UV2O6 (space group #162) by r²SCAN+U → ΔEf -2.83 eV/atom
SnS2 (space group P63/mmc) by r²SCAN+rVV10 → ΔEf -0.49 eV/atom [observed: SnS2 (berndtite, P-3m1): formation enthalpy -149.8 kJ/mol (298 K)]
KEu(SO4)2 (space group #164) by r2SCAN → ΔEf -2.08 eV/atom
Ba2CuS2Br2 (space group #139) by r²SCAN+rVV10 → ΔEf -1.89 eV/atom
HfZrBiAs (space group #186) by r2SCAN → ΔEf -0.85 eV/atom
EuB2Se4 (space group #97) by r2SCAN → ΔEf -0.79 eV/atom
lead(II) thiocyanate (space group #15) by r²SCAN+rVV10 → ΔEf 0.04 eV/atom [observed: formation enthalpy 115.06 kJ/mol]
TbIr3B2 (space group #191) by r2SCAN → ΔEf -0.77 eV/atom
Ra4GdIr3O12 (space group R-3m) by r2SCAN → ΔEf -2.17 eV/atom
PrPS4 (space group #142) by r2SCAN → ΔEf -1.26 eV/atom
Co3FeS8 (space group #148) by r2SCAN → ΔEf -0.46 eV/atom
Y2HgI6 (space group #162) by r²SCAN+rVV10 → ΔEf -1.36 eV/atom